First-principles data

AlCuGe [F-43m, no. 216], (110) surface, thickness t = 4.1 Å | HSE (remark: doubtful) | WF: 4.41 eV
AgCu7 [I4/mmm], (100) surface, 9.1 Å film | LDA | WF: 4.84 eV
Cl6Cs2MnTl, film with its surfaces parallel to the (110) planes, slab thickness of about 8 Å, indexed in the ordered cell, Cl atoms nearest the surface replaced with Br | GGA-PBEsol | WF: 5.27 eV
La2ScZn [P4mm, no. 99], (110) surface, thickness t = 5.0 Å | GGA-PBEsol | WF: 3.21 eV
Mo4Nb3W4, film with its surfaces parallel to the (100) planes, slab thickness of about 14 Å, indexed in the ordered cell, W atoms nearest the surface replaced with Al | GGA-PBEsol | WF: 4.52 eV
La2NiGaSi2 [Imm2], (010) surface, 4.2 Å film | GGA-PBEsol | WF: 3.02 eV
Cu4Pd4Pt [I4/mmm, no. 139], (110) surface, thickness t = 11.4 Å | GGA-PBEsol | WF: 5.10 eV
Al5W2 [P4/mbm, no. 127], (100) surface, thickness t = 18.2 Å | r²SCAN+D3(BJ)-ATM | WF: 4.59 eV
Mg3Pr [Fm-3m, no. 225], (110) surface, thickness t = 5.2 Å | mBEEF | WF: 3.36 eV
Co2Ga3Ni [P-3m1, no. 164], (10-10) surface, thickness t = 10.5 Å | HSE (remark: doubtful) | WF: 4.52 eV
Hf4Mn [I4/m, no. 87], (110) surface, thickness t = 10.9 Å | MS-B86bl | WF: 3.55 eV
AlC2Hf4Se [P-6m2, no. 187], (11-20) surface, thickness t = 8.3 Å | GGA-PBEsol | WF: 3.43 eV
IrNi4 [I4/m, no. 87], (100) surface, thickness t = 8.4 Å | GGA-PBEsol | WF: 4.98 eV
PtTi2 [I4/mmm, no. 139], (100) surface, thickness t = 11.0 Å | HSE | WF: 3.74 eV
Sb2SeTe2, neutral Sb vacancy (next to 2 Se and 4 Te) in a sheet, calculated in a cell of 20 atoms | mTASK (remark: doubtful) | WF: 4.83 eV
FeIr3Ga2 [P4/mmm], (101) surface, 8.5 Å film | r²SCAN | WF: 4.44 eV
Co2Mo3RuSi3 [P3m1, no. 156], (11-20) surface, thickness t = 5.9 Å | HSEsol | WF: 4.46 eV
Al2Au2Sr, film with its surfaces parallel to the (100) planes, ca. 9 Å thick, in the ordered crystal's own setting | GAM | WF: 3.61 eV
AuPd8 [I4/mmm, no. 139], (100) surface, thickness t = 12.4 Å | HSEsol | WF: 4.84 eV
YScPd2Ga2 [P-3m1], (11-20) surface, 8.8 Å film | r²SCAN | WF: 4.12 eV
OZr2, film with its surfaces parallel to the (010) planes, slab thickness of about 8 Å | LDA | WF: 3.99 eV
Cu2MgZn4 [R-3m, no. 166], (10-11) surface, thickness t = 10.8 Å | HISS (remark: doubtful: the cells may differ in a second way, such as a distortion that only some of them made, so their differences needn't come from the stated change) | WF: 4.24 eV
CoMo2Ni [I4/mmm, no. 139], (100) surface, thickness t = 7.4 Å | r²SCAN | WF: 4.35 eV
CoITe, neutral I vacancy in a sheet, calculated in a cell of 36 atoms | r²SCAN | WF: 5.16 eV
LuO3V perovskite, (001) surface, thickness t = 10.3 Å | rMS-RPBEl | WF: 3.19 eV
Al3Y4Zn [P4/mmm, no. 123], (110) surface, thickness t = 12.4 Å | LDA | WF: 3.14 eV
Ba4Mg3 [I4/mmm, no. 139], (101) surface, thickness t = 12.5 Å | GGA-PBEsol | WF: 2.55 eV
SbY2 [P4/nmm, no. 129], (100) surface, thickness t = 8.8 Å | HISS+SOC | WF: 3.23 eV
PtTe6V2 [C2/m, no. 12], nanosheet, 1L | HISS | WF: 5.56 eV
NbFeSe2 [P21/c], sheet, 2 layers | r²SCAN | WF: 4.71 eV
Ba2FN [R-3m, no. 166], (10-10) surface, thickness t = 8.0 Å | GGA-PBEsol | WF: 1.83 eV
LaSb2 [P4/nmm], (100) surface, 13.6 Å film | HSE | WF: 2.89 eV